[DFT (r2SCAN)] LaYMo2N6 (Amm2), (010) biaxial strain, ε = -2.25%: energy relative to the unstrained structure = 10.05 meV per atom, mean biaxial stress (tension positive) = -4.973 GPa
[PET-MAD-S 1.6 (machine-learned potential)] SrMgPtGe2 (I-4m2), +1.5% biaxial strain in the (001) plane: frequency of the lowest Γ-point optical mode (negative values denote imaginary frequencies) = 54.11 cm⁻¹
[PET-OMAD-S (machine-learned potential)] GaAlSe3 (R32) (remark: without LO-TO splitting): top zone-centre optical mode = 308 cm⁻¹
[OFR2] TaAs (R3m): volume per atom = 17.4 Å³ per atom
[optPBE-vdW] VMn3Ge2C2 (P3m1): ΔH_f = -0.21 eV atom⁻¹
[optB88-vdW] MgCd3As8 (C222) (remark: doubtful): conduction-band effective mass = 0.22 m₀
[PET-OMAD-S (machine-learned potential)] Ag3Cu2 (C2/m): ΔH_f = 0.09 eV atom⁻¹
[DFT (r2SCAN)] Sr2ScNbO6 (Fm-3m), on the lattice of Sr2AlNbO6: mean NN distance = 2.091 Å, average Sc-site bond length (6 nearest neighbors) = 1.975 Å